With DFT-r2SCAN, we obtain for Co12Mg2B7 in Pm a volume of 9.4 Å³/atom.
With r2SCAN+rVV10, we obtain for Pa3CeRb4S12 in Im-3m an electrons per atom (filled shells, Rb 4p) of 6.0, a band centre from the Fermi level (filled shells, Rb 4p) of -9.98 eV, an electrons per atom (filled shells, Ce 5d) of 2.2, an electrons per atom (filled shells, Ce 4f) of 1.0, a band centre from the Fermi level (filled shells, Ce 4f) of -1.03 eV and an electrons per atom (filled shells, Pa 6d) of 2.8.
Calculations on Ga2MoZr2 in P4/mbm with DFT-r2SCAN yield an interband ε2 (3 eV) of 17 and an interband ε2 (5 eV) of 8.0.
With DFT-r2SCAN, we obtain for Fe2ScBP in I4mm a shear modulus of 97.1 GPa, a Young's modulus of 240 GPa, a Poisson ratio of 0.24, a density of 5.48 g/cm³, a hydrostatic bulk modulus of 152 GPa and a universal anisotropy index of 0.77.